Computed values

* SeTe2Y3 (No. 164): PET-OMat-S (machine-learned potential) (remark: without LO-TO splitting) ω_max(Γ) 197 cm-1
* Al3CuLa2 (No. 156): MACE-MPA-0 (machine-learned potential) (remark: without LO-TO splitting) ω_max(Γ) 303 cm-1
* Ba2Ga2Sr (No. 164): PBEsol (remark: without LO-TO splitting) ω_max(Γ) 127 cm-1
* MgSTe3Zn3 (No. 38): r2SCAN (remark: without LO-TO splitting) ω_max(Γ) 311 cm-1
* Al2AsP (No. 26): r2SCAN (remark: without LO-TO splitting) ω_max(Γ) 426 cm-1
* Cl4CsGeRb (No. 107): PET-MAD-S 1.6 (machine-learned potential) (remark: without LO-TO splitting) ω_max(Γ) 201 cm-1
* Cd2P3SbSn2 (No. 5), +1.5% biaxial strain parallel to (010): PET-OMat-S (machine-learned potential) (remark: without LO-TO splitting) ω_max(Γ) 300 cm-1
* AsLa2Te (No. 166): SevenNet-l3i5 (machine-learned potential) (remark: without LO-TO splitting) ω_max(Γ) 145 cm-1